Simulation summary

Formula  Case  Theory  Remark  Activation barrier from the separately adsorbed reactants [eV]
elementary step CH₃OH* + O* → CH₃O* + OH* on Mo(111)  -  rev-vdW-DF2  this method missed its lab check; a lower minimum lies just before the saddle; the top lies below the separated reactants or products  -0.27
reaction N₂H₄* + O* → NH₂NH* + OH* on Ru(0001) precovered with 5.9 O per nm²  1.02 nm² of surface per periodic cell  rev-vdW-DF2  this method missed its lab check on clean surfaces' barriers; a lower minimum lies just before the saddle  0.27